First-principles data

* first transition state in the aqueous cleavage of the Y-O bond of Y(OH)2(H2O)-OSi(OH)3 (a cluster model of a silicate of Y) by HF, 3 further explicit waters, etchant at 1 mol/L, a path on which the metal first binds the new group; at this point: Y-F forms: ωB97M-V/SMD//B3LYP-D4 Y-O WBO (bond to leaving group) 0.66, charge of the central Y in Knizia's intrinsic atomic orbital scheme 1.51 e, IAO charge on the leaving O -1.00 e, Wiberg bond index (WBI) for the incipient Y–F bond 0.09
* (100) face of MgO with no preadsorbed species, etch step CHF3(g) → CHF2 (on 1 Mg and 1 O) + F (on 1 Mg) (CHF3 breaking its C-F bond), in-plane cell area of 1.41 nm²: r2SCAN+rVV10 ZPE(TS) − ZPE(adsorbed reactant) -0.07 eV, zero-point energy difference, transition state minus isolated reactants -0.04 eV, ΔZPE_ads (before reaction) 0.02 eV, ΔZPE_rxn (separated reactants → product) 0.02 eV
* amorphous multicomponent oxide with In, Ga and Zn cations in a mole ratio of 3:1:2, Zn atom (bonded to 4 O; 3.41 Å from the defect) at an O vacancy holding one H (charge -1; as H on metal; the missing O was bonded to 2 In and 1 Ga; nearest metals Ga at 1.8 Å, In at 2.2 Å, In at 2.4 Å, Ga at 3.4 Å and Zn at 3.5 Å): r2SCAN meta-GGA (remark: not checked against measurements; a learned potential made the glass; it may ionize in a larger cell; metals trap two of the electrons, and in HSE06 such forms are almost never as stable as charge +1; without the cell's charged background, about 0.2 eV higher per unit of positive charge; with the core hole its sign may differ) initial-state Zn 1s core-level shift (CLS) from the mean Zn binding energy in the defect-free film -0.34 eV, initial-state Zn 1s core-level shift (CLS) from the same atom's binding energy in the pristine structure -0.01 eV
* amorphous HfO₂ with a surface OH concentration of 6.7 per nm², reaction O-H* + O-Hf(NEtMe)3* → (O)2Hf(NEtMe)2* + HNEtMe (later ligand exchange; following O-H* + Hf(NEtMe)4 → O-Hf(NEtMe)3* + HNEtMe; the grafted Hf is bonded to two O and one OH of the surface), surface supercell of 1.19 nm²: r2SCAN+rVV10 (remark: one patch of a glass that a learned potential made) zero-point contribution to the forward activation energy, from the start of the path -0.06 eV
* amorphous In-Zn oxide (In:Zn = 1:3), Zn atom (neighbours O at 1.85, 1.87 and 2.24 Å; nearest metal Zn at 2.67 Å; 2.44 Å from the defect) at an O vacancy (charge +1; the missing O was bonded to 2 In and 2 Zn; nearest metals In at 2.0 Å, Zn at 2.4 Å, In at 2.5 Å, Zn at 2.7 Å and Zn at 2.8 Å): HSE06 on r2SCAN geometries (remark: a learned potential made the glass; it may ionize in a larger cell; this form is never the stable one in HSE06) atomic s spin population ρ_s in the PAW sphere 0.012 electrons, p-orbital spin population in the atom's PAW sphere 0.020 electrons, d contribution to the atomic spin moment inside the PAW sphere 0.016 electrons
* bulk GaAs (F-43m) in which 3.12% of the gallium sites are occupied by carbon (impurity density 6.9×10²⁰ cm⁻³), neutral dopants in a periodic supercell, undoped r2SCAN lattice parameters: r2SCAN meta-GGA mean lattice strain Δa/a on cell relaxation -0.423 %, (Δa/a)/N_dopant -6.16 Å3
* α-cristobalite SiO2(101) with 4.9 single silanols per nm², reaction La-O-H* + Hf(NMe2)4 → La-O-Hf(NMe2)3* + HNMe2 (next cycle's ligand exchange; following O-H* + LaCp3 → O-La(C5H5)2* + CpH and then O-La(C5H5)2* + H2O → O-La(C5H5)(OH)* + CpH and then O-La(C5H5)(OH)* + H2O → O-La(OH)2* + CpH; the grafted La is bonded to two O and two OH of the surface), 1.63 nm² cell: rev-vdW-DF2//r2SCAN+rVV10 (remark: r2SCAN+rVV10 missed its lab check on barriers; a barrierless path may exist; a lower path may exist; other bonds change too) activation barrier from the adsorbed state 0.75 eV
* single gas-phase pair of neutral Ne and Br atoms, lowest-energy electronic solution found, vs. two non-interacting atoms: scalar-relativistic LDA (remark: not checked against measurements) energy relative to the separated atoms at R = 1.6 Å 5.084 eV, energy relative to the separated atoms at R = 1.8 Å 2.218 eV, energy relative to the separated atoms at R = 2 Å 0.878 eV, energy relative to the separated atoms at R = 2.2 Å 0.292 eV, energy relative to the separated atoms at R = 2.4 Å 0.055 eV, energy relative to the separated atoms at R = 2.6 Å -0.029 eV
* the Σ37 (743)[-111] symmetric tilt grain boundary in bcc Ta: r2SCAN meta-GGA (remark: not checked against measurements; the work of separation may be too high; may not be converged; may depend on the cell's size) work of separation (W_sep) 4.98 J m⁻²
* (CH₃)₃CN* → CH₃C(CH₂)(CH₃)N* + H* on the Mo/N-terminated β-Mo₂N(001) surface: optB88-vdW//rev-vdW-DF2 (remark: not checked against measurements) reaction energy with each species adsorbed separately 0.02 eV
* amorphous In-Ga-Zn oxide (In:Ga:Zn = 2:1:3), O atom (bonded to 1 In, 1 Ga and 1 Zn; 3.61 Å from the defect) at interstitial H (charge +1; as a hydroxyl; nearest metals Zn at 2.3 Å, In at 2.3 Å, Zn at 2.4 Å, Ga at 2.7 Å and Zn at 3.0 Å): r2SCAN meta-GGA (remark: not checked against measurements; a learned potential made the glass; without the cell's charged background, about 0.2 eV higher per unit of positive charge; with the core hole its sign may differ) initial-state O 1s core-level shift (CLS) from the mean O binding energy in the defect-free film 0.51 eV, initial-state O 1s core-level shift (CLS) from the same atom's binding energy in the pristine structure 0.12 eV
* the gas-phase abstraction ZrF4 + SiH3 → ZrF3 + SiH3F: transition-state theory with Eckart tunneling on r2SCAN-D4//ωB97X-D3(BJ) (remark: not checked against measurements) base-10 logarithm of the limiting high-pressure rate constant k_∞ in cm³ molecule⁻¹ s⁻¹ at 100 °C -17.2, base-10 logarithm of the limiting high-pressure rate constant k_∞ in cm³ molecule⁻¹ s⁻¹ at 200 °C -16.2, base-10 logarithm of the limiting high-pressure rate constant k_∞ in cm³ molecule⁻¹ s⁻¹ at 300 °C -15.6, base-10 logarithm of the limiting high-pressure rate constant k_∞ in cm³ molecule⁻¹ s⁻¹ at 400 °C -15.1
* gaseous GaH2(OEt), name: ethoxodihydridogallium: ωB97M-V//ωB97X-D3(BJ) E(cation, optimized) − E(cation, neutral geometry) -0.76 eV
* oxidation of the Si-Si bond in the silicon cluster model SiH(SiH₃)(OH)-SiH₃ by H₂O₂ in aqueous solution, oxidation in a single elementary step, 1 molar etchant, 3 more waters included explicitly: DLPNO-CCSD(T)/CBS//B3LYP-D4 plus ωB97M-V/SMD solvation (remark: this method missed its lab check) complexation free energy at 25 °C (reactant complex minus separated reactants) 27.9 kJ mol⁻¹, Gibbs energy of the transition state relative to the separated reactants (2 Si-O bonds form, Si-Si breaks, O-O breaks and 2 H transfers, 25 °C) 106.5 kJ/mol, G_rel of the product complex (25 °C, reference: infinitely separated reactants) -515.0 kJ mol⁻¹
* adsorbed SiH₂Cl₂ on bare Pd(111), coverage 0.95 per nm², reacted: split into SiCl2 (on Pd) and 2 × H (on Pd), 2 Si-H bonds opened: vdW-DF2 shortest Si-Pd bond length between adsorbate and surface 2.31 Å
* InGaZnO₄ (amorphous, low density, 5.24 g/cm³), O atom (bonded to 2 In and 2 Zn at 1.97 to 2.23 Å), no defects, quench #4: r2SCAN meta-GGA (remark: such values missed their lab check; a learned potential made the glass) ¹⁷O C_Q -2.04 MHz, quadrupolar asymmetry parameter η_Q 0.88
* bare rutile-phase SnO₂ (110) substrate, surface Sn atom (bonded to 6 O; 1.2 Å below the surface's top heavy atom; one of 6 alike): r2SCAN+rVV10 length of the shortest tin–oxygen bond 1.98 Å, largest bonded Sn–O distance 2.16 Å
* aqueous cleavage of the B-N bond of B(NH2)(OH)-NHB(NH2)2 (a cluster model of boron nitride) by OH⁻, associative pathway, 3 additional explicit waters, etchant concentration 1 mol/L: r2SCAN-D4/SMD//B3LYP-D4 (remark: this method missed its lab check) G_rel of the product complex (25 °C, reference: infinitely separated reactants) -17.4 kJ mol⁻¹
* the reaction CH3C(O)CH2O* → CH2C(O)CH2O* + H* on Cu(111): RPBE//rev-vdW-DF2 transition-state energy relative to the adsorbed reactant 1.52 eV
* reaction AlBr₂(g) + e⁻ → AlBr⁺(g) + Br⁻(g) + e⁻: B2GP-PLYP-D3(BJ)//ωB97X-D3(BJ) (remark: not checked against measurements) thermochemical threshold at 0 K 8.08 eV
* HCOO on Ru(0001) in the presence of preadsorbed EtCp (1.9 ligands/nm²), A = 1.59 nm²: rev-vdW-DF2 minimum adsorbate–surface O–Ru distance 2.14 Å, longest O–C bond in the adsorbed species 1.27 Å, intra-adsorbate C–H bond length 1.11 Å
* β-Ga₂O₃, Mn-on-Ga substitution, gallium site having 6 oxygen neighbours, mean distance 2.00 Å, excess of spin-up over spin-down worth 4 μB at charge 0 and 5 μB at charge -1: HISS total mass-weighted distortion ΔQ (0/-1) 2.33 amu^½ Å, largest shift in atomic position between the relaxed 0 and -1 charge states 0.22 Å
* oxygen-vacancy–sulfur complex near the interface of an amorphous Al₂O₃ film on amorphous InGaZnO₄, d_int = 2.0 Å (in a-Al₂O₃, from interface #1): HSE06 hybrid DFT (remark: one site in one model; this method missed its lab check) defect level (+2/0) above E_V of a-InGaZnO₄ 2.14 eV
* [Sn(C₃H₂O₄)(H₂O)₂](aq), distorted seesaw, singlet, ligand bound by 2 carboxyl O; ligand, in any protonation state: malonate: B3LYP-D4/C-PCM with no outer waters shortest Sn–O(carboxyl) bond length 2.159 Å, maximum Sn–O(carboxyl) bond distance 2.201 Å, shortest bond distance between tin and an aqua ligand 2.359 Å, longest Sn–water bond distance 2.719 Å
* interface-adjacent As vacancy in the Al₂O₃/In₀.₅Ga₀.₅As(001) heterostructure with a cation-terminated In₀.₅Ga₀.₅As surface, 7.9 Å into the In0.5Ga0.5As from interface 2, the lower cation-terminated (001) face of In0.5Ga0.5As against Al2O3, at a site bonded to 2 Ga + 2 In, Fermi level at the VBM of In0.5Ga0.5As, against grey As: HISS (remark: one site in one model; includes a wider rearrangement of the stack; not checked against measurements) formation energy of the defect with charge q = -2 5.69 eV
* Ge(111), with one H on each top Ge atom, etch step (*Ge)3Ge(OH) + HF(g) → (*Ge)2GeF(OH) + *GeH (HF breaking the Ge-Ge back bond), 1.25 nm² cell: r2SCAN+rVV10 (remark: not checked against measurements; a structure isn't fully relaxed) initial-state adsorption energy E_ad (negative for binding) -0.57 eV, energy change on forming the product from the separated reactants 0.27 eV
* wet-chemical oxidation of SiGe by aqueous H₂O₂ as modeled at the Ge-Ge bond of the GeH(GeH₃)(SiH₃)-GeH₃ cluster, oxidation in a single elementary step, 1 molar etchant, 3 more waters included explicitly: ωB97M-V/C-PCM//B3LYP-D4 (remark: this method missed its lab check; the change with temperature is unreliable; B3LYP-D4 and ωB97M-V disagree, so the saddle may be misplaced; probably too high, as this functional overestimates saddles with a long O-O bond; ωB97M-V's barriers for Ge and SiGe are far above those from measured etch rates) log₁₀(k_TST/s⁻¹) per bond (80 °C, [etchant] = 1 M) -16.1
* polar orthorhombic (Pca21) HfO2 with Gd on 12.5% of the cation sites and compensating vacancies on 3.12% of the O sites, stress-free, one quasi-random Hf28Gd4O62 cell: HSE06 hybrid DFT (remark: not checked against measurements; 4f levels left out) theoretical band gap (counting any defect levels) 5.40 eV
* Mo_4/θ-TaN(0001) with 1 ML NH occupying the next N sites, lowest-lying isomer found, unreacted with the support: RPBE (remark: the same calculation in r2SCAN+rVV10 missed its lab check; rests on an intact structure that is metastable against reacting with the surface; an idealized termination) energy per atom to break the cluster up completely into isolated adatoms on the surface 1.00 eV, adatom detachment energy (one atom, final state an isolated adatom) 1.39 eV, energy per metal atom referenced to the bulk phase of the metal 2.51 eV, energy released per atom on forming the adsorbed cluster from free gas-phase atoms (positive if exothermic) 3.14 eV, fragmentation energy, N → 2 + 2 atoms, both fragments adsorbed 1.97 eV
* Pca2_1 Hf₀.₅Zr₀.₅O₂ (011) slab in vacuum (6 cation layers), P ∥ c, alternating Hf/Zr planes, 3 H₂O(ads) per face and 1 H⁺ moved (P+ face → P− face) per 37 Å²: r2SCAN on r2SCAN+rVV10 geometries (remark: not checked against measurements) surface energy (mean of both faces, relative to the crystal and free H2O at 0 K) -0.16 J m⁻², ΔE vs. bulk m-phase (P21/c) and free H₂O at 0 K -7.8 meV per cation, polymorph energy of the bulk from which the slab was cut, measured from the monoclinic (P21/c) bulk 54.6 meV per cation, reaction energy per cell of the bare film taking up H₂O (negative when exothermic) -9.449 eV
* H-covered Si(001)-2×1 with unrebonded SB steps, reaction AsH3(g) + H* → AsH2* + H2(g) (exchange with a surface group; the two bonds swap partners) at a surface Si atom at a step's edge, 4.73 nm² cell: rev-vdW-DF2//r2SCAN+rVV10 (remark: not checked against measurements) pre-reaction adsorption energy, negative when bound -0.21 eV, reaction energy from separated reactants to separated products -0.31 eV, pre-desorption reaction energy, from separated reactants to adsorbed products -0.35 eV, product desorption energy 0.04 eV
* polar orthorhombic (Pca21) ZrO2 with Si on 6.25% of the cation sites, (001) film at -3% biaxial strain, one quasi-random Zr30Si2O64 cell: r2SCAN+rVV10 effective coordination number of Si 4.6, mean bond length of silicon atoms 1.739 Å, effective coordination number of Zr 6.6, mean bond length of zirconium atoms 2.123 Å, effective coordination number of O 3.1, mean bond length of oxygen atoms 2.072 Å